molybdenum on the Ni sublattice at the Σ3 (111)[11̄0] symmetric tilt grain boundary in NiAl with the CsCl structure, segregant areal density 3.52 nm^-2
functional: PBEsol + Landauer transport
remark: the same calculation in r2SCAN missed its lab check on pure metals' clean boundaries; may not be converged
specific resistance added to the clean boundary's: 0.383 fΩ m²
specific resistance: 1.06 fΩ m²
mean electron reflection probability: 53.5 %
Landauer conductance per area: 0.5040 ×10¹⁵ S/m²

low-cristobalite SiO₂ (101) facet terminated by single silanols at 4.9/nm², surface O atom (bonded to Si, and to Sb of the adsorbate; 0.4 Å below the adsorbate-free surface's top heavy atom) beside the adsorbed product of the step O-Sb(OEt)2* + H → O-Sb(OEt)(OCHMe)* + H2 (earlier: Sb(OEt)3 binds at O-H and loses OEt as EtOH), adsorbed at an areal density of 0.61/nm²
functional: r2SCAN+rVV10
remark: the product may have lower forms
bond length O-Si: 1.60 Å
bond length O-Sb (to the adsorbate): 1.95 Å

ferroelectric orthorhombic hafnium dioxide, tantalum-on-hafnium substitution, charge -1, spin 1, about C1 symmetry, nucleus: Ta with 7 O at 2.12 to 2.31 Å, part of the defect and with the most spin
functional: PBEsol on HSE06 geometries
remark: the electron may be partly the host's own
net spin on the atom (in its Voronoi cell): 1.127 electrons

Ru(101̄0) slab, initially bare, with F surface coverage of 26.2 atoms per square nanometre, 0.92 nm² surface cell
functional: r2SCAN+rVV10
remark: a rebuilt layer, which a real surface needn't reach; its electronic state is in doubt; r2SCAN+rVV10's magnetism here may be an artefact
number of broken back bonds in the cell: 25

aqueous-phase HF₂⁻-induced Zn–O cleavage of Zn(OH)(H₂O)₂–OGa(OH)₂(H₂O) (a cluster representing an oxide of In, Ga, Zn or Sn, such as IGZO or ITO), 3 added explicit waters, c(etchant) = 1 mol/L, via initial addition of the new group to the metal
functional: ωB97M-V/SMD//B3LYP-D4
remark: this method missed its lab check; includes the metal's uptake of water; the metal may hold too few waters; forms with a further bridge, which can be much lower, were left out
electronic energy of the second intermediate relative to the separated reactants (with the bond whole and a new group other than water on the metal): -111.0 kJ/mol
electronic energy of the third transition state relative to the separated reactants (Zn-O breaks): -94.8 kJ/mol

rutile GeO2 (space group P42/mnm), Mo on Ge's site, charge +1, spin 1/2, about D2h symmetry, nucleus: Ge with 6 O at 1.85 to 1.92 Å, 2.94 Å from the atom with the most spin, mean of 2 alike
functional: r2SCAN on HSE06 geometries
remark: the sign means little, as η is near 1
quadrupole coupling eQVzz/h of ⁷³Ge: -16.3 MHz

bare InP (110) substrate, N atom (bonded to 2 C and Si) of intact adsorbed SiMe2(NMe2)2, adsorbed at an areal density of 0.68/nm²
functional: HSE06 ΔSCF on r2SCAN+rVV10 geometries
remark: its lab check passed, but had no case like this
core-level N 1s binding energy (from the vacuum level of the adsorbate-free surface, calibrated to one measured line): 403.72 eV

cubic molybdenum (Mo) (space group Im3̄m), Pd solute substituting for Mo at the 71° mixed dislocation with Burgers vector 1/2⟨111⟩, 1/2⟨111⟩(110) slip system, dislocation line along ⟨111⟩, one defect every 8.1 Å along the dislocation
functional: GGA-PBEsol
distance from Pd to its nearest atom (at the core): 2.61 Å
Löwdin charge of Pd (at the core): 0.24 e
distance of its best site from the core's centre: 2.1 Å
excess Voronoi volume of its best site in the clean core: 12.4 %

Ta4N5 (space group I4/m), Ca migration by the interstitial mechanism
functional: optB86b-vdW on r2SCAN geometries
remark: not checked against measurements
migration barrier (in all three dimensions): 5.40 eV
solution energy at the highest saddle (against bulk Ca): 5.30 eV

otherwise unpassivated GaAs(110) surface, reaction In(CH3)2* → InCH3* + CH3(g) (desorption of a radical) at a surface As atom, 1.35 nm² surface cell
functional: RPBE//r2SCAN+rVV10
remark: not checked against measurements
desorption energy: 1.54 eV

non-crystalline In-Ga oxide of metal composition In:Ga = 2:1, In atom (bonded to 5 O at 2.07 to 2.20 Å), pristine, quenched model 6
functional: r²SCAN
remark: such values missed their lab check, which had only other elements; a learned potential made the glass
quadrupole coupling C_Q of ¹¹⁵In: 231 MHz
field-gradient asymmetry η: 0.57

GeS₂ glass, reaction S-S + H2O → S-OH + H-S of one molecule with one S-S bond, at one 2.05 Å bond picked for a low product, with the attacked S bonded to 2 S, and the leaving S to 1 S and 1 Ge at an angle of 98° to the bond
functional: r2SCAN on r2SCAN+rVV10 geometries
remark: the same calculation in r2SCAN+rVV10 missed its lab check on reaction energies; a learned potential made the glass
reaction energy (from the free gas and the empty glass, negative if favourable): 0.74 eV

a Ga vacancy with added 3 H near the interface of SiO2 on the polar faces of GaN, 3.3 Å into the GaN from interface 1, the Ga face, (0001), of GaN against SiO2
functional: r²SCAN
remark: one site in one model; the defect moves or rebonds away from this site; not checked against measurements
binding energy (positive if bound) relative to 3 free H atoms (Fermi level at the VBM of GaN): 13.32 eV

bare monoclinic-phase ZrO₂ (1̄11) substrate, surface Zr atom (bonded to 6 O, and to Cl of the adsorbate; 1.3 Å below the adsorbate-free surface's top heavy atom; one of 3 alike) beside reacted SOCl2 (split into ClOS (on O and Zr) and Cl (on Zr)), adsorbed at an areal density of 0.75/nm²
functional: HSE06 ΔSCF on r2SCAN+rVV10 geometries
remark: its lab check passed, but had no case like this; its calibration, in a metal, may not carry over; other products may be lower; less sure for a transition metal in a compound
core-level Zr 3d5/2 binding energy (from the vacuum level of the adsorbate-free surface, calibrated to one measured line): 186.82 eV

6-atom iron cluster supported on β-Si₃N₄(101̄0) bearing 4.5 NH₂ and 4.5 NH per square nanometre, most stable structure located, not reacted with the substrate
functional: rev-vdW-DF2
remark: the same calculation in r2SCAN+rVV10 missed its lab check
energy per atom relative to the bulk metal: 1.92 eV
binding energy per atom against free atoms (positive if bound): 3.12 eV

aqueous conversion of [Cd(C4H4O6)(H2O)5] (capped trigonal prismatic, singlet, ligand bound by 1 alcohol OH and 1 carboxyl O, protonated at alcohol O and coordinated alcohol O) to [Cd(C4H4O6)(H2O)4] (octahedral, singlet, ligand bound by 2 carboxyl O, protonated at alcohol O ×2), balanced by liquid water; ligand, in any protonation state: L-tartrate
functional: LC-ωPBE-D3(BJ)/SMD//B3LYP-D4 with no outer waters
remark: not checked against measurements
standard Gibbs energy change at 25 °C: -13.7 kJ/mol

gas-phase ion-pair formation e⁻ + SbH2(OtBu) → SbH2⁻ + OtBu⁺ (rearranged) + e⁻
functional: PBE0-D3(BJ)//ωB97X-D3(BJ)
remark: not checked against measurements
thermochemical threshold energy at 0 K: 7.19 eV

perovskite cell of 8 SrHfO₃ units with 6 of its hafnium atoms replaced by tin, one stress-free SQS supercell, P1̄ symmetry, a_pc ≤ b_pc ≤ c_pc
functional: PBEsol on r2SCAN+rVV10 geometries
remark: not checked against measurements
mean Born effective charge of Hf along a: 5.48 e
mean Born effective charge of Hf along b: 5.48 e
mean Born effective charge of Hf along c: 5.72 e
mean Born effective charge of O along a: -2.37 e
mean Born effective charge of O along b: -2.39 e
mean Born effective charge of O along c: -2.40 e

cubic aluminium phosphide (AlP) (space group F4̄3m), tensile loading in the [111] direction, uniaxial stress state
functional: r²SCAN
distance between the Al-P neighbours that the load stretches most (at 12.5% tensile strain): 2.612 Å
distance between the Al-P neighbours that the load stretches most (at 15% tensile strain): 2.688 Å
distance between the Al-P neighbours that the load stretches most (at 17.5% tensile strain): 2.779 Å
distance between the Al-P neighbours that the load stretches most (at 20% tensile strain): 2.884 Å

2H-molybdenum(IV) sulfide (space group P6₃/mmc), oxygen–niobium defect pair (O_S–Nb_Mo), 2H polytype, lattice fixed to experiment, defect charge -1, point group Cs
functional: r²SCAN
mean distance from O to 2 Mo neighbours (for the defect's O): 2.064 Å
net spin moment: 0 μB

non-crystalline In-Zn oxide of metal composition In:Zn = 1:2, O atom (bonded to 1 In and 3 Zn; 2.93 Å from the defect) at an O vacancy (charge +2; the missing O was bonded to 1 In and 3 Zn; nearest metals Zn at 2.0 Å, Zn at 2.1 Å, Zn at 2.5 Å, In at 2.8 Å and In at 2.9 Å)
functional: HSE06 on r2SCAN geometries
remark: such values missed their lab check; a learned potential made the glass; includes a lasting rearrangement of the glass
quadrupole coupling C_Q of ¹⁷O: -2.55 MHz

elementary step Al(CH₃)₃* → Al(CH₃)₂* + CH₃* over the Al/Rh termination of RhAl(110) after deposition of 15.8 Al atoms per nm², surface cell area 1.01 nm²
functional: rev-vdW-DF2
remark: the surface itself rearranges
Al-C distance in the transition state (breaking bond): 2.78 Å
magnitude of the transition state's imaginary frequency (rigid slab): 62 cm-1
net Bader charge on the adsorbate in the transition state: -0.54 e
zero-point correction to the forward barrier: -0.01 eV

pseudomorphic Si0.5Ge0.5 on Si(001), Ge atom (bonded to 3 Si at 2.42 to 2.49 Å; 2.0 Å from the defect's centre; 0.8 Å into the Si0.5Ge0.5 from the interface) at a Si vacancy (charge -1; spin moment 1 μB; 2.1 Å into the Si0.5Ge0.5 from the interface) in a stack
functional: HSE06 ΔSCF
remark: atoms' shifts narrowly missed their lab check; one small model of the interface; the mean of any spin-split line
core-level Ge 2p binding-energy shift (relative to the mean line inside the Si0.5Ge0.5 without the defect): -0.89 eV

intermediate of the gas-phase protolysis Pt(CH3)2CpI + HI → Pt(CH3)CpI2 + CH4, singlet electronic state, Pt still bonded to C and H newly bonded to C, no other reacting bonds present
functional: r2SCAN-D4//ωB97X-D3(BJ)
remark: not checked against measurements
enthalpy at 298 K relative to the separated reactants: 94.0 kJ/mol

cubic tantalum metal (Ta) (space group Im3̄m), randomly distributed Mg_Ta substitutional defects, c = 12.0/100 per lattice site
functional: GGA-PBEsol
typical distance from Mg to the nearest Mg: 3.08 Å
typical distance from Mg to the nearest Ta: 2.88 Å
typical distance from Ta to the nearest Ta: 2.78 Å

bare AlN (101̄0) substrate, surface N atom (bonded to 3 Al, and to Ta of the adsorbate; 0.1 Å above the adsorbate-free surface's top heavy atom; one of 2 alike) beside intact adsorbed TaCl5, adsorbed at an areal density of 1.08/nm²
functional: HSE06 ΔSCF on r2SCAN+rVV10 geometries
remark: its lab check passed, but had no case like this; partly dissociated, with a bond stretched by over 18%; at best metastable, as a reacted form is lower
core-level N 1s binding energy (from the vacuum level of the adsorbate-free surface, calibrated to one measured line): 401.76 eV
core-level N 1s binding-energy shift (relative to the substrate's own line): 0.64 eV

otherwise H-covered Si(110), band of the Si-H stretch of SiH bonded to Ge and two Si (one mode per cell) at the reacting site after the step AsH3(g) → AsH2* + H* (at two bonded surface atoms (bare Ge and bare Ge)), 1.3 nm² cell
functional: r2SCAN+rVV10
remark: the product may have lower forms
mean length of the stretching bonds: 1.494 Å
Cartesian force constant between the bond's two atoms (along the bond): 15.9 eV/Å²

non-crystalline Ga-Zn oxide of metal composition Ga:Zn = 2:1, Zn atom (bonded to 4 O; 3.44 Å from the defect) at an O vacancy holding one H (charge -1; as H on metal; the missing O was bonded to 3 Ga; nearest metals Ga at 1.5 Å, Ga at 2.0 Å, Zn at 2.7 Å, Ga at 2.8 Å and Zn at 3.4 Å)
functional: r²SCAN
remark: such values missed their lab check; a learned potential made the glass; metals trap two of the electrons
quadrupole coupling C_Q of ⁶⁷Zn: -28.9 MHz
field-gradient asymmetry η: 0.80

the reaction CHCHC* → CHC* + CH* on Si-terminated HfSi(210) (axes b < c < a)
functional: r2SCAN+rVV10//rev-vdW-DF2
remark: the same calculation in rev-vdW-DF2 missed its lab check
activation barrier from the adsorbed reactant: 1.76 eV

Ga₂O₃ in the amorphous phase, Ga atom (bonded to 4 O; 2.44 Å from the defect) at interstitial H (charge -1; as a hydroxyl; nearest metals Ga at 2.4 Å, Ga at 2.5 Å, Ga at 2.6 Å, Ga at 2.6 Å and Ga at 2.9 Å)
functional: HSE06 on r2SCAN geometries
remark: such values missed their lab check; a learned potential made the glass; metals trap two of the electrons; includes a lasting rearrangement of the glass
quadrupole coupling C_Q of ⁷¹Ga: -17.3 MHz

single quintuple layer of In₂Se₂Te in the α-In₂Se₃ type with Se-In-Te-In-Se atomic sheets from the bottom, lowest form kept from a search in a 1×1 cell, on the polar form's lattice, space group C2
functional: r2SCAN+rVV10
remark: not checked against measurements; only roughly relaxed, and may have returned to the polar or another known form
energy relative to the polar form: -52.00 meV per 5-atom cell
magnitude of the electrostatic potential step across it: 0.03 V
thickness between its outer atomic planes: 6.70 Å

an O vacancy with added S near the interface of amorphous HfO2 on amorphous InGaZnO4, 0.0 Å into the amorphous HfO2 from interface 1
functional: HSE
remark: one site in one model; includes a wider rearrangement of the stack; a lower structure may be missing; the defect moves or rebonds away from this site; not checked against measurements
passivation reaction energy (negative if exothermic) exchanging atoms with orthorhombic S8 (Fermi level at mid-gap of amorphous InGaZnO4): -3.54 eV
passivation reaction energy (negative if exothermic) from H2S, releasing H2 (Fermi level at mid-gap of amorphous InGaZnO4): -3.11 eV